First-principles data

monoclinic CuGa<sub>2</sub>Si<sub>4</sub>O<sub>12</sub> [#4]; r2SCAN+U+rVV10; elastic shear modulus: 36 GPa; Young's modulus E: 91 GPa
Dion–Jacobson layered perovskite CsLaTa<sub>2</sub>O<sub>7</sub>; r2SCAN; formation energy: -3.22 eV/atom
monoclinic Mn<sub>2</sub>AlSi<sub>2</sub> [#12], spin polarisation off; r2SCAN; formation energy: -0.01 eV/atom
hexagonal Na<sub>2</sub>SeS [#187]; r2SCAN+rVV10; theoretical band-gap energy: 1.09 eV
orthorhombic MgGaCrO<sub>4</sub> [#74]; r2SCAN; elastic shear modulus: 82 GPa; Young's modulus E: 213 GPa
orthorhombic InGaF<sub>4</sub> [#62]; r2SCAN; theoretical min. direct gap: 2.11 eV
trigonal Li<sub>3</sub>YN<sub>2</sub> [#164]; r2SCAN; volumetric mass density: 3.87 g cm⁻³; decomposition energy ΔE<sub>d</sub> (compound minus competing phases): 50 meV atom⁻¹; cohesion energy: 3.97 eV/atom
triclinic Cu<sub>16</sub>ZnGa<sub>15</sub>Se<sub>16</sub>S<sub>15</sub>I [#1]; r2SCANh; total magnetic moment per atom: 0.00 μB/atom
monoclinic (COS)(CO<sub>2</sub>)<sub>5</sub> [#7]; HSE06; theoretical band-gap energy: 6.12 eV
KLiAgSbSeS3 [P1]; r2SCAN+rVV10; formation energy: -0.73 eV/atom
monoclinic PbO<sub>2</sub> [#10]; r2SCAN; volumetric mass density: 8.89 g cm⁻³; decomposition energy ΔE<sub>d</sub> (compound minus competing phases): 91 meV atom⁻¹; cohesion energy: 3.71 eV/atom; DOS at E<sub>F</sub>: 0.08 per eV per atom; vs observed: PbO2 (P42/mnm): density 9640 kg/m³, or 9.64 g/cm³ (298 K), cohesive energy 3.34 eV per atom (heats of formation)
tetragonal Ti<sub>5</sub>CoSb<sub>2</sub>(210) surface [#140]; r2SCAN; E<sub>surf</sub>: 1.46 J/m²
hexagonal RbTa<sub>7</sub>Mo<sub>2</sub>N<sub>10</sub> [#187]; PBEsol; elastic shear modulus: 186 GPa; Young's modulus E: 461 GPa
Sb(BF4)F4 [Cmcm]; HSE06; theoretical band-gap energy: 7.03 eV
orthorhombic Ca<sub>2</sub>Mn<sub>2</sub>O<sub>5</sub> [#55]; r2SCAN+U; bulk elastic modulus: 122 GPa
orthorhombic RbPSeS<sub>2</sub> [#71]; an optimally tuned hybrid (PBE-based); tuned fraction of short-range exact exchange: 33.5 %; spread of the Wannier function used for tuning: 4.13 Å²
Be2Si3CN4 [F222]; HSE06; total magnetic moment per atom: 0.00 μB/atom
ScMg2Ni [P4mm]; r2SCAN; total magnetic moment per atom: 0.00 μB/atom
cubic V<sub>57</sub>Te<sub>7</sub> [#229]; r2SCAN; volumetric mass density: 7.06 g cm⁻³; decomposition energy ΔE<sub>d</sub> (compound minus competing phases): 109 meV atom⁻¹; cohesion energy: 4.44 eV/atom; DOS at E<sub>F</sub>: 0.91 per eV per atom
HgCrO4 [Cmcm]; r2SCAN+U; elastic shear modulus: 7 GPa; Young's modulus E: 21 GPa
AlW3Te6 [Imm2]; r2SCAN+rVV10; bulk elastic modulus: 78 GPa
VOsB4 [Pmma], (011) surface; r2SCAN; electron work function: 4.38 eV
Li3SiS [R-3m]; r2SCAN; volumetric mass density: 1.70 g cm⁻³; decomposition energy ΔE<sub>d</sub> (compound minus competing phases): 50 meV atom⁻¹; cohesion energy: 3.41 eV/atom
orthorhombic NdNiSi<sub>2</sub>(001) surface [#63], spin polarisation off; r2SCAN; E<sub>surf</sub>: 1.43 J/m²